DFT results

| compound | space group | system | theory | remark | upper limit of the stable charge-state range [e] |
|---|---|---|---|---|---|
| diamond (C) | - | beryllium-vacancy complex | HSE | shallow levels aren't counted | 1 |
| wurtzite AlN | P63mc | aluminum-site calcium neighboring a vacancy on the aluminum sublattice | HSE | Ca_Al–v_Al(+2) can rearrange into a lower defect; the host may rearrange around Ca_Al–v_Al(+2); Ca_Al–v_Al can rearrange into a lower defect; shallow levels aren't counted | 2 |